crystal & system & method & remark & result \\
\hline
N_O substitutional defect in an Mo(110)/amorphous Al₂O₃/Mo(110) metal-insulator-metal stack & 9.0 Å from the electrode's outer plane at interface 1, in the amorphous Al2O3, at a site bonded to 3 Al, 8.9×10¹³ per cm² & DFT-HSE06 & one site in one model; the defect moves or rebonds away from this site & Bader electrons gained by the electrode from the defect -0.21; shortest bond distance from the N atom, to a neighboring Al 1.84 Å; qB(N), the net Bader charge -2.38 e \\
Cl on the O site of o-Hf₀.₅Zr₀.₅O₂ sandwiched between TiN(111) electrodes having 5.6 more O per nm² & 7.3 Å from the electrode's outer plane at interface 1, in the orthorhombic Hf0.5Zr0.5O2, at a site bonded to 2 Hf + 1 Zr, 6.3×10¹³ per cm² & DFT-r2SCAN & one site in one model & Bader electrons gained by the electrode from the defect -0.36; qB(Cl), the net Bader charge -0.69 e; shortest bond distance from the Cl atom, to a neighboring Hf 2.4 Å \\
interstitial N in a stack of amorphous HfO₂ sandwiched between TaN(001) electrodes & 2.1 Å from the electrode's outer plane at interface 1, 8.0×10¹³ per cm² & DFT-PBEsol & one site in one model & Bader electrons gained by the electrode from the defect -0.91; qB(N), the net Bader charge -1.65 e \\
oxygen vacancy in Ru(0001)/a-HfO₂/Ru(0001) stack & 2.3 Å from the electrode's outer plane at interface 2, at a site bonded to 3 Hf + 1 Ru, 10.5×10¹³ per cm² & DFT-r2SCAN & one site in one model; the defect moves or rebonds away from this site; includes another atom's leaving its site & Bader electrons gained by the electrode from the defect 0.91; shortest Hf-Ru distance across the vacancy 3.30 Å \\
O interstitial in an O-enriched TiN(001)/a-ZrO₂/TiN(001) stack (+5.2 O/nm²) & 1.7 Å from the electrode's outer plane at interface 2, 8.6×10¹³ per cm² & LAK & one site in one model & Bader electrons gained by the electrode from the defect -1.02; qB(O), the net Bader charge -1.19 e \\
F_O substitutional defect in an Ru(0001)/amorphous Al₂O₃/Ru(0001) metal-insulator-metal stack & 2.4 Å from the electrode's outer plane at interface 1, at a site bonded to 2 Al + 1 Ru, 10.5×10¹³ per cm² & DFT-PBEsol & one site in one model & Bader electrons gained by the electrode from the defect 0.46; qB(F), the net Bader charge -0.93 e \\
interstitial H in a stack of monoclinic HfO2(010) between W(110) electrodes with 5.6 more O per nm² & 1.3 Å from the electrode's outer plane at interface 1, 9.4×10¹³ per cm² & DFT-r2SCAN & one site in one model & Bader electrons gained by the electrode from the defect -0.48; shortest bond distance from the H atom, to a neighboring W 1.9 Å; qB(H), the net Bader charge -0.51 e \\
O interstitial in an O-enriched TiN(001)/a-HfO₂/TiN(001) stack (+5.2 O/nm²) & 4.3 Å from the electrode's outer plane at interface 1, in the amorphous HfO2, 8.6×10¹³ per cm² & DFT-r2SCAN & one site in one model & Bader electrons gained by the electrode from the defect -0.67; qB(O), the net Bader charge -1.23 e; shortest bond distance from the O atom, to a neighboring Hf 1.88 Å \\